harmonic transition-state theory on optB88-vdW//rev-vdW-DF2 run on elementary step CCCH2O* + * → CCCHO* + H* on Ir(100) (remark: the same calculation in rev-vdW-DF2 missed its lab check on barriers) finished: log10 of the forward rate constant in s⁻¹ at 200 °C = 4.4, log10 of the forward rate constant in s⁻¹ at 300 °C = 5.9, log10 of the forward rate constant in s⁻¹ at 400 °C = 6.9, common logarithm of the rate constant of the back reaction in s⁻¹ per site, at 300 °C and unit coverages = 2.1
harmonic transition-state theory on rev-vdW-DF2 run on reaction Hf(CH3O)(MeCp)2* → Hf(CH3O)(MeCp)* + (MeCp)* on Hf/N-terminated HfN(100) (remark: this method missed its lab check on barriers; only an estimate, as no saddle converged) finished: log10 of the forward rate constant in s⁻¹ at 200 °C = 11.5, log10 of the forward rate constant in s⁻¹ at 300 °C = 11.8, log10 of the forward rate constant in s⁻¹ at 400 °C = 12.1, common logarithm of the rate constant of the back reaction in s⁻¹ per site, at 300 °C and unit coverages = 4.8
harmonic transition-state theory on r2SCAN+rVV10//rev-vdW-DF2 run on reaction Rh(MeCp)(chd)* + O* → Rh(chd)* + cyclo[C(CH3)(O)CHCHCHCH]* on Rh(211), chd: 1,3-cyclohexadiene (remark: the same calculation in rev-vdW-DF2 missed its lab check on barriers; an adsorbate's ring lies on the surface, and has nearly left its metal; the barrier may be too low, as DFT didn't follow the whole path; only an estimate, as no saddle converged; the slab's lower magnetic state isn't used) finished: log10(k_f/s⁻¹) at 200 °C, per site at unit coverages = -0.3, log10(k_f/s⁻¹) at 300 °C, per site at unit coverages = 2.0, log10(k_f/s⁻¹) at 400 °C, per site at unit coverages = 3.6
harmonic transition-state theory on r2SCAN+rVV10//rev-vdW-DF2 run on reaction Ru(C2H5)Cp(CO)2* → RuCp(CO)2* + C2H5* on Ru(10-11) (remark: the same calculation in rev-vdW-DF2 missed its lab check on barriers) finished: log10 of the forward rate constant in s⁻¹ at 200 °C = 3.0, log10 of the forward rate constant in s⁻¹ at 300 °C = 5.0, log10 of the forward rate constant in s⁻¹ at 400 °C = 6.4, common logarithm of the rate constant of the back reaction in s⁻¹ per site, at 300 °C and unit coverages = -8.1
harmonic transition-state theory on optB88-vdW//rev-vdW-DF2 run on HCO_ads → CH_ads + O_ads on silicon-terminated Mo5Si3(110) (remark: the same calculation in rev-vdW-DF2 missed its lab check on barriers) finished: log10 of the forward rate constant in s⁻¹ at 200 °C = 6.6, log10 of the forward rate constant in s⁻¹ at 300 °C = 7.8, log10 of the forward rate constant in s⁻¹ at 400 °C = 8.6, common logarithm of the rate constant of the back reaction in s⁻¹ per site, at 300 °C and unit coverages = -5.2
harmonic transition-state theory on rev-vdW-DF2 run on reaction Ru(EtCp)2* → Ru(EtCp)* + (EtCp)* on Al-terminated RuAl(100) precovered with 1.9 CH3CH(CH2)CH3 per nm², cell cross-section 1.61 nm^2 (remark: this method missed its lab check on clean surfaces' barriers; the path may rise further; only an estimate, as no saddle converged; may be too fast, as any rise to the separated fragments isn't counted) finished: log10 of the forward rate constant in s⁻¹ at 200 °C = -14.2, log10 of the forward rate constant in s⁻¹ at 300 °C = -9.6, log10 of the forward rate constant in s⁻¹ at 400 °C = -6.4, common logarithm of the reaction probability per surface collision from the gas phase at 300 °C, layer blocking not included = -17.5
harmonic transition-state theory on rev-vdW-DF2 run on SiH3CH3(ads) → CH3(ads) + SiH3(ads) on the Si-terminated (111) surface of CoSi2 at a PF3 precoverage of 1.8 nm⁻², cell cross-section 1.12 nm^2 (remark: this method missed its lab check on clean surfaces' barriers) finished: log10 of the forward rate constant in s⁻¹ at 200 °C = -5.6, log10 of the forward rate constant in s⁻¹ at 300 °C = -2.6, log10 of the forward rate constant in s⁻¹ at 400 °C = -0.5, common logarithm of the rate constant of the back reaction in s⁻¹ per site, at 300 °C and unit coverages = -6.5, common logarithm of the reaction probability per surface collision from the gas phase at 300 °C, layer blocking not included = -14.7
harmonic transition-state theory on RPBE//rev-vdW-DF2 run on reaction Al(hfac)(CH3)2* → Al(hfac)(CH3)* + CH3* on Al/Cu-terminated η2-CuAl(001) (axes b < c < a), hfac: hexafluoroacetylacetonate finished: log10 of the forward rate constant in s⁻¹ at 200 °C = 6.9, log10 of the forward rate constant in s⁻¹ at 300 °C = 7.9, log10 of the forward rate constant in s⁻¹ at 400 °C = 8.7, common logarithm of the rate constant of the back reaction in s⁻¹ per site, at 300 °C and unit coverages = 0.4, log10 of the fraction of gas-phase collisions with the surface that lead to reaction at 300 °C = -6.5
harmonic transition-state theory on rev-vdW-DF2 run on the reaction AlI2* + CuI* → AlI3* + Cu* on Al/Cu-terminated θ-CuAl2(101) (remark: this method missed its lab check on barriers; a lower path, on which other bonds change too, may exist; only an estimate, as no saddle converged) finished: log10(k_f/s⁻¹) at 200 °C, per site at unit coverages = 8.4, log10(k_f/s⁻¹) at 300 °C, per site at unit coverages = 9.1, log10(k_f/s⁻¹) at 400 °C, per site at unit coverages = 9.6, common logarithm of the rate constant of the back reaction in s⁻¹ per site, at 300 °C and unit coverages = 9.1
harmonic transition-state theory on rev-vdW-DF2 run on bond-breaking step MoO2I2* → MoO2I* + iodine adatom on molybdenum (321) with a preadsorbed CO density of 7.2 nm⁻², cell cross-section 1.11 nm^2 (remark: this method missed its lab check on clean surfaces' barriers; the layer rearranges into a higher form than its reference, and a lower one may exist; it may split as it lands; the saddle has no imaginary mode on a rigid slab; the surface itself rearranges; may be too fast, as any rise to the separated fragments isn't counted) finished: log10 of the forward rate constant in s⁻¹ at 200 °C = 11.3, log10 of the forward rate constant in s⁻¹ at 300 °C = 11.4, log10 of the forward rate constant in s⁻¹ at 400 °C = 11.6
harmonic transition-state theory on r2SCAN+rVV10//rev-vdW-DF2 run on reaction Ni(Me-amd)* → Ni* + Me-amd* on Ni/Si-terminated NiSi(010) (axes b < a < c), Me-amd: N,N'-dimethylacetamidinate (remark: the same calculation in rev-vdW-DF2 missed its lab check on barriers; the barrier may be too low, as DFT didn't follow the whole path) finished: log10 of the forward rate constant in s⁻¹ at 200 °C = 6.4, log10 of the forward rate constant in s⁻¹ at 300 °C = 7.6, log10 of the forward rate constant in s⁻¹ at 400 °C = 8.4, common logarithm of the rate constant of the back reaction in s⁻¹ per site, at 300 °C and unit coverages = 5.2
harmonic transition-state theory on optB88-vdW//rev-vdW-DF2 run on Ni(tmeda)Cl2* + AlCl3* → Ni(tmeda)Cl* + AlCl4* on the Al-terminated NiAl(100) surface, tmeda: tetramethylethylenediamine (remark: the same calculation in rev-vdW-DF2 missed its lab check on barriers) finished: log10(k_f/s⁻¹) at 200 °C, per site at unit coverages = 10.0, log10(k_f/s⁻¹) at 300 °C, per site at unit coverages = 10.4, log10(k_f/s⁻¹) at 400 °C, per site at unit coverages = 10.7, common logarithm of the rate constant of the back reaction in s⁻¹ per site, at 300 °C and unit coverages = 11.7